Computed values

| Formula | Space group | System | Functional | Result |
|---|---|---|---|---|
| TiGeSi₂O₈ | P3m1, no. 156 | constrained to the ZrGeSi₂O₈ lattice | r²SCAN | mean nearest-neighbor separation 1.694 angstrom; average Ti-site bond length (4 nearest neighbors) 1.817 angstrom |
| Pt₃Ge₂ | Cmcm, no. 63 | +2.4% [010] uniaxial strain, lateral dimensions fixed | PBEsol | mean nearest-neighbor separation 2.575 angstrom; shortest Pt–X distance (X in the first shell) 2.557 angstrom; largest Pt–ligand distance in the first coordination shell 2.971 angstrom |
| Cu₂O₃ (copper(III) oxide) | Pn3̄m, no. 224 | constrained to the Ag₂O₃ lattice | LDA | mean nearest-neighbor separation 2.138 angstrom; average Cu-site bond length (6 nearest neighbors) 2.138 angstrom |
| HfZr2CN2 | C2/m | +1% biaxial strain in the (001) plane, other dimensions held | PBEsol | mean nearest-neighbor separation 2.278 angstrom; shortest Hf–X distance (X in the first shell) 2.257 angstrom; largest Hf–ligand distance in the first coordination shell 2.316 angstrom |